{"formula": "TiTaC2", "sg": "R-3m", "case": "N substituting for C, 1 in 14", "xc": "PBEsol", "lattice parameter a [Å]": 3.091, "lattice parameter c [Å]": 15.09, "average of the 6 shortest interatomic distances from the doping site [Å]": 2.197, "relative change in volume per atom [%]": -0.329}